We ran DFT-r2SCAN on an O atom (bonded to 2 In, 1 Ga and 1 Zn; 3.34 Å from the defect) at an O vacancy (charge 0; the missing O was bonded to 3 In and 1 Ga; nearest metals In at 1.5 Å, In at 2.1 Å, In at 2.4 Å, Ga at 2.8 Å and In at 3.7 Å) in a-InGaZnO4 obtained at a quenching rate of 270 K ps⁻¹ (remark: such values missed their lab check; a learned potential made the glass) and found that its NQCC C_Q for ¹⁷O is 3.32 MHz and its quadrupole asymmetry parameter η is 0.84.